Computed values

Formula, Space group, System, Theory, Remark, Result
TaP, P-6m2, "Te substituting for P, under -1.2% of biaxial strain in the (0001) plane, 25% Te", DFT (r2SCAN), -, "near-Fermi-level density of states (DOS, window half-width ≈ 0.4 eV) 0.320 states/eV per atom"
trigonal Sn3CGe2, No. 156, "neutral Ge monovacancy (VGe) (site 2 of 2), 24-atom cell", rev-vdW-DF2, -, "near-Fermi-level density of states (DOS, window half-width ≈ 0.4 eV) 0.316 states/eV per atom"
Si4GeC3, P-43m, -, PBE+D3(BJ), doubtful, "near-Fermi-level density of states (DOS, window half-width ≈ 0.4 eV) 0.115 states/eV per atom"
Hf2Zr2CN3, P-3m1, "neutral N-on-C antisite, 32-atom cell", DFT (PBEsol), -, "near-Fermi-level density of states (DOS, window half-width ≈ 0.4 eV) 0.261 states/eV per atom"
monoclinic TaW3N4, No. 5, "neutral C interstitial (C_i), 24-atom cell", LAK, -, "near-Fermi-level density of states (DOS, window half-width ≈ 0.4 eV) 0.350 states/eV per atom"
hexagonal TiMoN2, No. 187, "Nb atom occupying a Ti lattice site (NbTi), 11.1% Nb", DFT (PBEsol), -, "near-Fermi-level density of states (DOS, window half-width ≈ 0.4 eV) 0.307 states/eV per atom"
orthorhombic WPdSi, No. 42, -, DFT (PBE), -, "near-Fermi-level density of states (DOS, window half-width ≈ 0.4 eV) 0.833 states/eV per atom"
Sr2Ni2SiGe, Pmm2, "Fe substituting for Ni (next to 2 Ge and 1 Si), 25% Fe", rev-vdW-DF2, -, "near-Fermi-level density of states (DOS, window half-width ≈ 0.4 eV) 0.810 states/eV per atom; spin polarization near EF 0.63 %; total spin moment ms of the cell 1.337 μB; largest local spin magnetic moment μ_spin 1.769 μB"
P, Cmce, -, PBE+D3(BJ), -, "near-Fermi-level density of states (DOS, window half-width ≈ 0.4 eV) 0.082 states/eV per atom"
monoclinic Nb2Cr2CN, No. 11, -, r2SCAN+rVV10, -, "near-Fermi-level density of states (DOS, window half-width ≈ 0.4 eV) 0.422 states/eV per atom"
tetragonal V3C2F, No. 115, "Sn atom occupying a vanadium lattice site (Sn_V) (4-fold site), 16.7% Sn", SCAN, -, "near-Fermi-level density of states (DOS, window half-width ≈ 0.4 eV) 0.420 states/eV per atom; spin polarization near EF 20.75 %; total spin moment ms of the cell 4.89 μB; largest local spin magnetic moment μ_spin 1.233 μB"
orthorhombic TaWN2, No. 25, under +1% of biaxial strain in the (010) plane ({11-20} on the underlying hexagonal axes), RPBE, -, "near-Fermi-level density of states (DOS, window half-width ≈ 0.4 eV) 0.410 states/eV per atom"
MoHf2C3, P63mc, -, DFT (PBEsol), "doubtful: the average over energy may be far from the value at the Fermi level itself, and can even change the other way", "near-Fermi-level density of states (DOS, window half-width ≈ 0.4 eV) 0.657 states/eV per atom"
Pb3SiC2, -, isolated sheet, DFT-LDA, -, "near-Fermi-level density of states (DOS, window half-width ≈ 0.4 eV) 0.288 states/eV per atom"
triclinic ordered Ge0.5Si4.5C, No. 1, "neutral Si monovacancy (VSi) (site 9 of 9), 24-atom cell", DFT (PBEsol), -, "near-Fermi-level density of states (DOS, window half-width ≈ 0.4 eV) 0.234 states/eV per atom"
C15 TiCo2, Fd-3m, -, DFT (r2SCAN), -, "near-Fermi-level density of states (DOS, window half-width ≈ 0.4 eV) 1.296 states/eV per atom"
Pt3S2Se4, C2/m, -, GFN1-xTB (tight binding), -, "near-Fermi-level density of states (DOS, window half-width ≈ 0.4 eV) 0.275 states/eV per atom"
rock-salt ScC, Fm-3m, -, optB88-vdW, -, "near-Fermi-level density of states (DOS, window half-width ≈ 0.4 eV) 0.721 states/eV per atom"
monoclinic Ti4TaSiGe6, No. 3, -, LAK, -, "near-Fermi-level density of states (DOS, window half-width ≈ 0.4 eV) 0.441 states/eV per atom"
monoclinic YHf, No. 12, -, SCAN, -, "near-Fermi-level density of states (DOS, window half-width ≈ 0.4 eV) 1.110 states/eV per atom"
TaPt3S2Se6, Pm, "neutral Pt vacancy (next to 2 S and 4 Se), 36-atom cell", DFT (r2SCAN), -, "near-Fermi-level density of states (DOS, window half-width ≈ 0.4 eV) 0.309 states/eV per atom"
Ta2Nb2SeS3Te4, -, isolated sheet, DFT (PBE), -, "near-Fermi-level density of states (DOS, window half-width ≈ 0.4 eV) 0.642 states/eV per atom; mixing energy relative to isostructural TaNbSe2Te2 and TaNbS2Te2 sheets -1.158 meV/atom"
L12 ThRh3, -, "neutral antisite Th on the Rh sublattice (ThRh), 32-atom cell", LDA+SOC, -, "near-Fermi-level density of states (DOS, window half-width ≈ 0.4 eV) 0.847 states/eV per atom"
monoclinic Au9HgSn2, No. 5, -, PBE+D3(BJ), -, "near-Fermi-level density of states (DOS, window half-width ≈ 0.4 eV) 0.298 states/eV per atom"